{"formula": "Sc3NiAl3Si2 (10-10)", "sg": "P-62m", "case": "17.0 Å thick film", "xc": "PBEsol", "surface energy σ [J/m^2]": 1.55}
{"formula": "Ca2LaAg2Ge2", "sg": "R-3m", "xc": "PET-OMat-S (machine-learned potential)", "mean atomic volume [A^3/atom]": 24.9}
{"formula": "Mg9LaRh3", "sg": "P-1", "case": "neutral Rh-on-Mg antisite (next to 8 Mg and 2 Rh), 26-atom cell", "xc": "HSEsol", "mean density of states in a window of roughly ±0.4 eV centred on E_F [states/eV per atom]": 0.477}
{"formula": "NbRu3Si2", "sg": "P4/mmm", "xc": "rev-vdW-DF2", "remark": "doubtful", "mean density of states in a window of roughly ±0.4 eV centred on E_F [states/eV per atom]": 0.557}
{"formula": "Ta2WGe3Si3", "sg": "C2", "xc": "HSE06", "mean density of states in a window of roughly ±0.4 eV centred on E_F [states/eV per atom]": 0.217}
{"formula": "Y3Rh2Ag", "sg": "P4/mmm", "xc": "PBEsol", "remark": "without LO-TO splitting", "ω_max(Γ) [cm^-1]": 194}
{"formula": "Co2PtCu5", "sg": "Cmmm", "case": "Zn substituting for Co (next to 2 Co and 10 Cu), 1 in 8", "xc": "r2SCAN", "remark": "doubtful", "total spin magnetic moment of the cell [μB]": 13.94}
{"formula": "PdSeO3", "case": "substitutional phosphorus on the oxygen site (P_{O}) (3-fold site) in a sheet, sublattice concentration 1/18", "xc": "HSE06", "remark": "doubtful: it relaxed to a cell whose proportions differ from the given one's by over 8%", "substitutional energy [eV]": 0.78}
{"formula": "Sn4PtS9Se", "sg": "Cm", "case": "Br substituting for S (site 9 of 9), 11.1% Br", "xc": "r2SCAN+rVV10", "computed widest gap in the density of states around E_F [eV]": 1.287, "computed occupied-unoccupied gap [eV]": 0.000}
{"formula": "Au2In", "case": "(101) film, about 9 Å thick", "xc": "r2SCAN", "computed electronic band gap [eV]": 0.00}
{"formula": "Hf4Ti4C5", "sg": "R3m", "case": "substitutional phosphorus on the carbon site (P_{C}) (site 3 of 3), sublattice concentration 1/10", "xc": "r2SCAN", "mean density of states in a window of roughly ±0.4 eV centred on E_F [states/eV per atom]": 0.419}
{"formula": "LaAu2ZnGa", "sg": "I-4m2", "xc": "r2SCAN", "a-axis lattice constant [angstrom]": 4.351, "lattice constant c [angstrom]": 11.10, "density [g/cm³]": 10.56, "average nearest-neighbour interatomic distance [angstrom]": 2.745, "shortest interatomic distance [angstrom]": 2.590}